Computed values

compound; symmetry; system; theory; remark; result
trigonal RbCu3SSe; P3m1; -; MACE-MPA-0 (machine-learned potential); -; mean atomic volume 26.7 Å³ per atom
rhombohedral Be4ZnSe5; R3m; -; TASK; -; hole eff. mass (directional harmonic avg.) 0.505 m₀
tetragonal BaAl2Sn2; I4/mmm; -; HSE; doubtful: it relaxed to a cell whose proportions differ from the given one's by over 8%; ΔE_f -0.32 eV per atom
LaIrSiO; P4/nmm; -; GGA-PBEsol; -; B_0 168 GPa
tetragonal Sr4ZnS5; I4/mmm; -; r²SCAN; without LO-TO splitting; highest phonon wavenumber at q = 0 (without LO–TO splitting) 376 cm^-1
ZrTi3Ag4; P4mm; -; r2SCAN+rVV10; doubtful: it includes the strain energy of another functional's geometry; ΔE_f -0.05 eV per atom
rhombohedral Ga5P2As2Sb; R3m; at 6 GPa; r²SCAN; without LO-TO splitting; highest phonon wavenumber at q = 0 (without LO–TO splitting) 401 cm^-1
trigonal NbW4Mo; P3m1; -; PET-OMat-S (machine-learned potential); -; B_0 268 GPa